Mg₂MnAu₉ intermetallic (space group P4/mmm) | r2SCAN meta-GGA | net magnetic moment: 0.0 μB per atom
Al6Am4PoO12 (space group I-43m) | r2SCAN meta-GGA | net magnetic moment: 1.2 μB per atom
Rb₃AgPu₂Se₆ (rubidium silver plutonium selenide) (space group C2/m) | r²SCAN+rVV10 | net magnetic moment: 0.0 μB per atom
LiTl₂NpSe₄ (lithium thallium neptunium selenide) (space group P2/m) | r²SCAN+rVV10 | net magnetic moment: 0.0 μB per atom
NaRhUSe₃ (sodium rhodium uranium selenide) (space group Cmcm) | r2SCAN meta-GGA | net magnetic moment: 0.0 μB per atom
V5Fe6Zn (space group Immm) | r2SCAN meta-GGA | net magnetic moment: 0.5 μB per atom
La₃Fe₂B₂N₃ (space group I4/mmm) | r2SCAN meta-GGA | net magnetic moment: 0.3 μB per atom
GdMnO₃ (gadolinium manganite) (space group Pnma) | r²SCAN+U | net magnetic moment: 0.6 μB per atom
Cs₂CuHgBr₆ (cesium copper mercury bromide) (space group I4/mmm) | r²SCAN+rVV10 | net magnetic moment: 0.0 μB per atom
Mo(SO₄)₂ (space group P-1) | r²SCAN+U+rVV10 | net magnetic moment: 0.2 μB per atom
Hf₂Co₃Ni₄ intermetallic (space group Fmmm) | r2SCAN meta-GGA | net magnetic moment: 0.0 μB per atom
Ca₆Pd₂N (calcium palladium nitride) (space group P2₁/c) | r2SCAN meta-GGA | net magnetic moment: 0.0 μB per atom
Sc₆AgGa₃ intermetallic (space group P2₁/m) | r2SCAN meta-GGA | net magnetic moment: 0.1 μB per atom
NiMn₃Cr₂(PO₄)₆ (space group P1) | r²SCAN+U | net magnetic moment: 0.2 μB per atom
MgMn₃TiO₈ (magnesium manganese titanium oxide) (space group C2/m) | r²SCAN+U | net magnetic moment: 0.0 μB per atom
Sc6Zn2CN (space group Fm-3m) | r2SCAN meta-GGA | net magnetic moment: 0.1 μB per atom
C₁₀H₉ClCuN₂O₅ (space group C2/m) | r²SCAN+rVV10 | net magnetic moment: 0.0 μB per atom
Rb₃YNp₂Te₆ (rubidium yttrium neptunium telluride) (space group C2/m) | r²SCAN+rVV10 | net magnetic moment: 0.0 μB per atom
EuAl2 (space group Fd-3m) | r2SCAN meta-GGA | net magnetic moment: 0.0 μB per atom
Ca3V2Si3O12 (space group P-1) | r²SCAN+U | net magnetic moment: 0.2 μB per atom
Ni₂Al₂Se₅ (nickel aluminum selenide) (space group P-3m1) | r²SCAN+rVV10 | net magnetic moment: 0.0 μB per atom
C₁₈H₃₂CuN₂O₈P₂ (space group P-1) | r²SCAN+rVV10 | net magnetic moment: 0.0 μB per atom
KNiH₉C₂O₁₀ (space group P-1) | r²SCAN+U | net magnetic moment: 0.1 μB per atom
CoCl2·6H2O (space group C2/m) | r²SCAN+U+rVV10 | net magnetic moment: 0.0 μB per atom